First-principles data

[DFT (PBEsol)] BaSeS (Cc), Br substituting for S, 1 in 8 (remark: doubtful: it includes the strain energy of another functional's geometry): substitution energy = -0.66 eV
[DFT (PBE)] trigonal Te (P3221), Se substituting for Te, 1 in 27 (remark: doubtful: it includes the strain energy of another functional's geometry): substitution energy = 0.07 eV
[r2SCAN+rVV10] monoclinic Li₅Al₄ (No. 12), Ge incorporated on the Al sublattice (Ge_Al) (next to 3 Al and 11 Li), 1 out of 32: substitution energy = -0.40 eV
[PBE+D3(BJ)] trigonal WVS₂Te₂ (No. 156), I incorporated on the Te sublattice (I_Te) (next to 3 V), 1 out of 8: substitution energy = -0.21 eV
[PET-MAD-S 1.6 (machine-learned potential)] Hf2ZrTi2N5 (C2/m), Mo substituting for Ti, 1 in 6: substitution energy = 3.11 eV
[DFT-LDA] hexagonal WMoSe₄ (No. 187), Cl incorporated on the Se sublattice (Cl_Se) (next to 3 Mo), (0001)-oriented, in-plane biaxial strain of -1.6%, 1 of 16 sites doped (remark: doubtful: it includes the strain energy of another functional's geometry): substitution energy = 0.20 eV
[DFT (PBEsol)] Na9Sb2P (C2/m), Te substituting for Sb, 1 in 4: substitution energy = -0.36 eV
[r2SCAN meta-GGA] bcc Ta, substitutional Nb (Nb_Ta), 1 out of 32: substitution energy = -0.02 eV
[r2SCAN meta-GGA] orthorhombic MgZnGeO₄ (No. 74), Au incorporated on the Zn sublattice (Au_Zn), 1 out of 4: substitution energy = 5.33 eV
[SevenNet-0 (machine-learned potential)] trigonal Al₂GaP₃ (No. 156), Si incorporated on the Al sublattice (Si_Al) (site 2 of 2), 1 out of 8: substitution energy = 1.09 eV
[r2SCAN meta-GGA] CuPt-ordered InAlP₂ (No. 160), Pb incorporated on the In sublattice (Pb_In), 1 out of 7 (remark: doubtful: it includes the strain energy of another functional's geometry): substitution energy = 1.91 eV
[r2SCAN meta-GGA] 4H-SiC (No. 186), In incorporated on the Si sublattice (In_Si) (site 2 of 2), 1 out of 16: substitution energy = 4.50 eV